With rev-vdW-DF2, we obtain for the transition state for diffusion of N into the Mo/Si-terminated tetragonal MoSi2(110) surface (the most weakly bound atom of an adsorbed layer of 5.6 N atoms/nm² (3 per cell), with the others left on the surface, between its most stable site up to 2.15 Å deep and that 2.15 to 4.3 Å deep) a lower frequency of the two N modes orthogonal to the reaction coordinate in a rigid host of 405 cm^-1 and an upper transverse-mode frequency of nitrogen in the rigid-lattice approximation of 868 cm^-1. Calculations on the saddle-point configuration for an inward N hop at the Al-terminated Al$_3$Ti(110) surface (1.4 × 10¹⁴ N atoms/cm², between the preferred adsorption site and the preferred site up to 2.15 Å below the surface) with rev-vdW-DF2 yield a lower frequency of the two N modes orthogonal to the reaction coordinate in a rigid host of 444 cm^-1 and an upper transverse-mode frequency of nitrogen in the rigid-lattice approximation of 597 cm^-1. With rev-vdW-DF2, we obtain for the transition state of nitrogen in-diffusion at the Al–Ni-terminated NiAl(110) surface (end states: most stable surface site and most stable subsurface site down to 2.15 Å, moving atom: the most weakly adsorbed of 4 N per cell (5.7 nm⁻²), others remain adsorbed) a lower frequency of the two N modes orthogonal to the reaction coordinate in a rigid host of 540 cm^-1 and an upper transverse-mode frequency of nitrogen in the rigid-lattice approximation of 599 cm^-1. Calculations on an additional N atom in a-Al$_{60}$Ti$_{40}$ (in one cell, at the highest saddle of the easiest endless path, with nearby atoms Al 1.83, Ti 1.94, Ti 2.01, Ti 2.14, Ti 2.17 Å away) with DFT-r2SCAN (remark: a learned potential made the glass; no mode is imaginary here, as the unstable one also moves the host) yield a lowest of the three N vibrational frequencies with host atoms fixed of 273 cm^-1, a partial-Hessian vibrational frequency (only the N atom displaced, middle of three modes) of 381 cm^-1 and a highest of the three N vibrational frequencies with host atoms fixed of 662 cm^-1.